DFT results

Compound & System & Theory & Largest harmonic wavenumber [cm⁻¹] \\
\hline
aqueous [Ni(C2O4)(H2O)4] & octahedral, triplet, ligand bound by 2 carboxyl O; ligand, in any protonation state: oxalate & B3LYP-D4/C-PCM with no outer waters & 3825 \\
[Fe(HS)(H$_{2}$O)$_{5}$]²⁺(aq) & octahedral, sextet; ligand, in any protonation state: sulfide & B3LYP-D4/C-PCM with no outer waters & 3819 \\
aqueous [Zr(CO3)(OH)2(H2O)3] & pentagonal bipyramidal, singlet, ligand bound by 2 O; ligand, in any protonation state: carbonate & B3LYP-D4/C-PCM with no outer waters & 3830 \\
aqueous C3H3NS & singlet; ligand, in any protonation state: thiazole & B3LYP-D4/C-PCM with no outer waters & 3257 \\
aqueous C2H7NO & singlet, protonated at alcohol O; ligand, in any protonation state: ethanolamine & B3LYP-D4/C-PCM with no outer waters & 3777 \\
aqueous [Ti(H$_{2}$O)$_{7}$]4+ complex & capped trigonal prismatic, singlet & B3LYP-D4/C-PCM with no outer waters & 3762 \\